DFT (r2SCAN) predicts that Ba2ZnTeO6 (space group R-3m) (remark: doubtful) has a hole effective mass (harmonic mean over directions) of 1.851 m0.
PET-OMat-S (machine-learned potential) predicts that Au<sub>2</sub>Sr (space group P6/mmm) (in the BaAu<sub>2</sub> lattice) has an elastic stiffness constant C<sub>44</sub> of 11.36 GPa, a ν<sub>H</sub> of 0.338, an isotropic aggregate V<sub>P</sub> of 2.394 km/s, a shear sound speed (polycrystalline) of 1.185 km/s and a Debye temperature from elastic constants of 128.4 K.
mBEEF gives Zn4Ga2N (space group I41/amd) a density of states within about 0.4 eV of the Fermi energy of 0.228 states/eV per atom.
DFT (r2SCAN) predicts that vanadium digermanide (VGe<sub>2</sub>) (space group P6<sub>2</sub>22) ((0001) in-plane biaxial strain of -2%) has a mean atomic volume of 13.9 Å3/atom.
M05-2X gives C14H30Cl2N4O8 (space group P1) (at 3 GPa) a calculated band gap of 8.93 eV.
DFT (r2SCAN) predicts that Bi<sub>3</sub>LaMo<sub>4</sub>N<sub>12</sub> (space group C2) has a hole effective mass (harmonic mean over directions) of 1.052 m0.
DFT-PBEsol gives InGa3Se4Te2 (space group Cm) a mean atomic volume of 27.8 Å3/atom.
hybrid DFT (HSE06) predicts that CaNi<sub>2</sub>Sb<sub>2</sub> (space group C2/m) (remark: doubtful: it includes the strain energy of another functional's geometry) has a total energy with respect to the I4/mmm structure of -9.42 meV atom⁻¹.